DFT (PBEsol) run on barium magnesium arsenide BaMg₂As₂ in I4/mmm finished: V/N = 25.0 Å³/atom
DFT (PBEsol) run on Zn3InGaO6 in R3m finished: V/N = 11.7 Å³/atom
HSE03 run on Zr-Ta-Rh compound ZrTa₂Rh₉ in P3̄m1, uniaxially strained by +1% along [112̄0] finished: V/N = 14.6 Å³/atom
PET-MAD-S 1.6+D3(BJ) (machine-learned potential) run on GaAlCaPo₄ in I222 finished: V/N = 33.1 Å³/atom